Computed values

| Crystal | Space group | Method | Result |
|---|---|---|---|
| SrMgF4 (strontium magnesium fluoride) | #36 | HSE | calculated smallest direct band-gap energy Eg,dir 9.25 eV |
| In2 Sb4 Sn1 Zn1 | #121 | HSE06+D3 | calculated smallest direct band-gap energy Eg,dir 0.63 eV; calculated energy gap including spin-orbit interaction 0.37 eV; crystal density 5.89 g/cm^3; energy above the lowest-energy combination of other phases 5 meV/atom |
| Ca2 F2 O2 | #12 | HSE | calculated smallest direct band-gap energy Eg,dir 6.31 eV |